When an O atom (bonded to 4 In; 2.65 Å from the defect) at an O vacancy holding one H (charge -1; as H on metal; the missing O was bonded to 2 In and 1 Zn; nearest metals Zn at 1.4 Å, Ga at 1.5 Å, In at 2.4 Å, Zn at 2.9 Å and Zn at 3.5 Å) in amorphous InGaZnO4 cooled from the melt at 3 K/ps is calculated with DFT (r2SCAN) (remark: not checked against measurements; a learned potential made the glass; metals trap two of the electrons, and in HSE06 such forms are almost never as stable as charge +1; without the cell's charged background, about 0.2 eV higher per unit of positive charge; with the core hole its sign may differ), the initial-state O 1s core-level binding energy shift relative to the O average in the defect-free film is -0.05 eV and the O 1s binding energy shift without final-state effects, relative to the same atom in the absence of the defect is -0.07 eV.